DFT results

HSE06 run on pyrite-type zinc peroxide, (001)-plane biaxial strain: -4.5% finished: calculated minimum vertical band gap = 4.495 eV
MS0 run on Ti4NiPt3Ge4 (P-43m) finished: V/N = 16.7 Å^3/atom